Within PBE0, W₃MoO₁₂ [I4mm, #107] is found to have a lowest photon energy hν with α ≥ 10 μm⁻¹ of 3.274 eV, a reflectance R at λ = 589 nm of 17.53 %, a refractive index at 589 nm of 2.441, a refractive index at 193 nm of 2.286 and an extinction coefficient at 193 nm of 1.443.
Within PBE0, Yb₄Sb₂O [I4/mmm, #139] is found to have a lowest photon energy hν with α ≥ 10 μm⁻¹ of 2.605 eV, a reflectance R at λ = 589 nm of 25.57 %, a refractive index at 589 nm of 3.046, an extinction coefficient at 589 nm of 0.007, a refractive index at 193 nm of 1.821 and an extinction coefficient at 193 nm of 1.989.
Within OFR2, InSbSSe₂ [P3m1, #156] (-1% uniaxial strain along [11-20]) is found to have a lowest photon energy hν with α ≥ 10 μm⁻¹ of 1.637 eV, a reflectance R at λ = 589 nm of 45.88 %, a refractive index at 589 nm of 4.020, an extinction coefficient at 589 nm of 2.124, a refractive index at 193 nm of 1.293 and an extinction coefficient at 193 nm of 1.598.
Within evGW0@r2SCAN, Ag₄C₄N₄Te₃S [Pm, #6] (+4.5% biaxial strain in the (001) plane, other dimensions held) is found to have a lowest photon energy hν with α ≥ 10 μm⁻¹ of 3.732 eV, a reflectance R at λ = 589 nm of 12.21 %, a refractive index at 589 nm of 2.074, a refractive index at 193 nm of 1.938 and an extinction coefficient at 193 nm of 1.588.
Mg₃CdS₄ [P4̄3m, #215] was studied in TASK, where its lowest photon energy hν with α ≥ 10 μm⁻¹ equals 5.240 eV, its reflectance R at λ = 589 nm equals 10.16 %, its refractive index at 589 nm equals 1.936, its extinction coefficient at 589 nm equals 0.000, its refractive index at 193 nm equals 2.363 and its extinction coefficient at 193 nm equals 0.714.
KNaLiAg₃P₂ [R3m, #160] (on the lattice of KNaLiAu3P2) was studied in r²SCAN, where its lowest photon energy hν with α ≥ 10 μm⁻¹ equals 1.490 eV, its refractive index at 589 nm equals 3.872, its refractive index at 193 nm equals 1.134 and its extinction coefficient at 193 nm equals 1.355.
Ba₂LaAcO₄Cl₂ [Amm2, #38] was studied in B3LYP, where its lowest photon energy hν with α ≥ 10 μm⁻¹ equals 6.170 eV, its reflectance R at λ = 589 nm equals 9.237 %, its refractive index at 589 nm equals 1.873, its extinction coefficient at 589 nm equals 0.000, its refractive index at 193 nm equals 2.409 and its extinction coefficient at 193 nm equals 0.235.
Within M06-2X, CaNiF₆ [R3̄, #148] (+3.6% biaxial strain in the (11-20) plane) is found to have a lowest photon energy hν with α ≥ 10 μm⁻¹ of 8.578 eV, a reflectance R at λ = 589 nm of 3.849 %, a refractive index at 589 nm of 1.488, an extinction coefficient at 589 nm of 0.000, a refractive index at 193 nm of 1.619 and an extinction coefficient at 193 nm of 0.000.